DFT results

1. Cd1 In1 Sb1 Se1 (R3m): hybrid DFT (HSE06) ε_inf 9.42, optical refractive index 3.07, birefringence δ 0.171, below-bandgap Fresnel reflectance 0.259, α_e 22.3 Å³ per formula unit
2. Cl1 O4 Pb1 Re1 (Pmn2_1): DFT (r2SCAN) ε_inf 4.10, ionic permittivity 18.1, optical refractive index 2.03, birefringence δ 0.087, below-bandgap Fresnel reflectance 0.115, α_e 14.8 Å³ per formula unit
3. Bi1 Ir1 O8 Zn2 (Cmmm): hybrid DFT (HSE06) ε_inf 8.70, optical refractive index 2.95, birefringence δ 0.806, below-bandgap Fresnel reflectance 0.244, α_e 23.8 Å³ per formula unit
4. Mo1 O6 W1 (R3m): hybrid DFT (HSE06) ε_inf 4.75, optical refractive index 2.18, birefringence δ 0.209, below-bandgap Fresnel reflectance 0.138, α_e 14.9 Å³ per formula unit
5. Cu1 O8 W2 Zn1 (P1): r2SCAN and HSE06 ε_inf 4.70, ionic permittivity 11.5, optical refractive index 2.17, birefringence δ 0.206, below-bandgap Fresnel reflectance 0.136, α_e 17.5 Å³ per formula unit
6. CaCl2 (P42/mnm): r2SCAN and r2SCAN+rVV10 (remark: has imaginary modes) ε_inf 2.66, optical refractive index 1.63, birefringence δ 0.025, below-bandgap Fresnel reflectance 0.058, α_e 7.15 Å³ per formula unit, ω_LO,max 327 cm-1 [observed: CaCl2 (Pnnm): refractive index 1.52 (at 589 nm, 298 K)]
7. Rb4PbBr6 (R-3c): r2SCAN and r2SCAN+rVV10 ε_inf 2.99, ionic permittivity 4.20, optical refractive index 1.73, birefringence δ 0.005, below-bandgap Fresnel reflectance 0.072, α_e 39.2 Å³ per formula unit
8. Cs1 Ga1 H1 O10 P3 (C2): hybrid DFT (HSE06) ε_inf 2.36, optical refractive index 1.54, birefringence δ 0.024, below-bandgap Fresnel reflectance 0.045, α_e 17.1 Å³ per formula unit
9. CaFeTaO5 (C2/c): r2SCAN+U and HSE06 ε_inf 4.12, ionic permittivity 27.8, optical refractive index 2.03, birefringence δ 0.073, below-bandgap Fresnel reflectance 0.116, α_e 12.9 Å³ per formula unit
10. Al2 Mg3 Se6 (R3): r2SCAN and r2SCAN+rVV10 ε_inf 4.65, ionic permittivity 2.60, optical refractive index 2.16, birefringence δ 0.015, below-bandgap Fresnel reflectance 0.134, α_e 37.5 Å³ per formula unit
11. As2 O8 Sr1 Ti1 (C2/m): DFT (r2SCAN) (remark: has imaginary modes) ε_inf 3.56, optical refractive index 1.89, birefringence δ 0.087, below-bandgap Fresnel reflectance 0.094, α_e 18.3 Å³ per formula unit, ω_LO,max 959 cm-1
12. Ca1 La2 S4 (I-42d): DFT (r2SCAN) ε_inf 6.63, ionic permittivity 14.4, optical refractive index 2.57, birefringence δ 0.015, below-bandgap Fresnel reflectance 0.194, α_e 25.7 Å³ per formula unit [observed: Ca1 La2 S4 (I-43d): refractive index 2.6 (single crystal, long-wavelength electronic limit n_inf, extrapolated)]
13. As1 P1 Sb2 Sr6 (P2_1/c): r2SCAN and r2SCAN+rVV10 ε_inf 7.19, ionic permittivity 10.9, optical refractive index 2.68, birefringence δ 0.064, below-bandgap Fresnel reflectance 0.209, α_e 59.1 Å³ per formula unit
14. Li1 O3 Sb1 (Pnna): DFT (r2SCAN) ε_inf 3.55, ionic permittivity 8.55, optical refractive index 1.88, birefringence δ 0.129, below-bandgap Fresnel reflectance 0.094, α_e 5.94 Å³ per formula unit
15. Lu(OH)2Cl (Pnma): r2SCAN and r2SCAN+rVV10 ε_inf 3.37, ionic permittivity 5.87, optical refractive index 1.84, birefringence δ 0.061, below-bandgap Fresnel reflectance 0.087, α_e 7.09 Å³ per formula unit
16. Ru2ZrGe (Fm-3m): hybrid DFT (HSE06) ε_inf 22.8, optical refractive index 4.77, birefringence δ 0.000, below-bandgap Fresnel reflectance 0.427, α_e 12.8 Å³ per formula unit
17. BiBr3 (C2/m): hybrid DFT (HSE06) ε_inf 4.49, optical refractive index 2.12, birefringence δ 0.246, below-bandgap Fresnel reflectance 0.129, α_e 18.1 Å³ per formula unit
18. In1 Mg1 Mo1 O4 (Imma): hybrid DFT (HSE06) ε_inf 4.08, optical refractive index 2.02, birefringence δ 0.210, below-bandgap Fresnel reflectance 0.114, α_e 10.6 Å³ per formula unit
19. Ba3 O6 Pt1 (C2/m): hybrid DFT (HSE06) ε_inf 6.18, optical refractive index 2.49, birefringence δ 0.113, below-bandgap Fresnel reflectance 0.182, α_e 25.5 Å³ per formula unit
20. As2 Ba1 Ca1 Zn1 (Cmc2_1): r2SCAN and r2SCAN+rVV10 ε_inf 9.62, ionic permittivity 7.83, optical refractive index 3.10, birefringence δ 0.042, below-bandgap Fresnel reflectance 0.263, α_e 23.3 Å³ per formula unit
21. Ba2 N3 W1 (P-1): hybrid DFT (HSE06) ε_inf 5.93, optical refractive index 2.43, birefringence δ 0.222, below-bandgap Fresnel reflectance 0.174, α_e 17.6 Å³ per formula unit
22. BaSeS2 (P-421m): r2SCAN and r2SCAN+rVV10 ε_inf 6.30, ionic permittivity 5.79, optical refractive index 2.51, birefringence δ 0.066, below-bandgap Fresnel reflectance 0.185, α_e 15.5 Å³ per formula unit
23. Sc(HCO2)3 (R-3c): r2SCAN and r2SCAN+rVV10 ε_inf 2.72, ionic permittivity 2.97, optical refractive index 1.65, birefringence δ 0.274, below-bandgap Fresnel reflectance 0.060, α_e 12.2 Å³ per formula unit
24. F6 Ga1 Rh1 (R-3): DFT (r2SCAN) ε_inf 2.93, ionic permittivity 2.60, optical refractive index 1.71, birefringence δ 0.044, below-bandgap Fresnel reflectance 0.069, α_e 8.68 Å³ per formula unit